{"formula": "Be1 Cd1 Ge1 O4", "sg": "I-4", "xc": "r2SCAN+D3(BJ)", "hole mass (harmonic mean over directions) [m_e]": 1.920}
{"formula": "vacancy-ordered double perovskite cesium hexabromozirconate", "xc": "r²SCAN", "remark": "doubtful", "hole mass (harmonic mean over directions) [m_e]": 1.399}